{"compound": "NiSi", "space_group": "#62", "system": "MnP-type structure, axes b < a < c, in uniaxial strain normal to (001), lateral lattice held", "method": "RPBE", "remark": "not checked against measurements; not well converged with the k-mesh, so an early peak may not be real; in r2SCAN an instability sets in before the peak", "ideal strength with lateral strains fixed at zero (first peak in true stress) [GPa]": 25.4, "ε_eng at peak tensile stress [%]": 31.8}